crystal, symmetry, functional, result
orthorhombic Al2Ga3Ca3, Cmcm, r2SCAN meta-GGA, width of the hyperbolic region 0.00 eV; mean imaginary part of the interband dielectric function from 800 to 2500 nm 27
monoclinic La6AsP3S2, C2/m, r2SCAN+rVV10, elastic constant C11 177 GPa; elastic constant C12 29.4 GPa; elastic constant C13 34.1 GPa; elastic constant C22 140 GPa; elastic constant C23 71.4 GPa; elastic constant C33 133 GPa